DFT results

Compound, Space group, System, Theory, Remark, Vacancy-induced change in total magnetic moment [μB]
CdIn₄P₄S, No. 160, neutral point defect V_S, r²SCAN+rVV10, -, 0.00
GaGeO3, P-31m, neutral O vacancy, HSE06, -, 0.00
AgCu₂PS₄, No. 31, neutral point defect V_Cu, r2SCAN, -, 0.00
YScO3, Pnma, neutral O vacancy, r2SCAN, -, 0.00
intermetallic La₂Au, No. 62, neutral point defect V_La, r2SCAN, -, 0.00
intermetallic Ca₆Pt₅, No. 71, neutral point defect V_Ca, r2SCAN, -, 0.00
thulium actinium oxide TmAcO₃, No. 62, neutral point defect V_O, r2SCAN, 4f moments left out, 0.00
BeGeN2, Pna21, neutral Be vacancy, r2SCAN, -, 2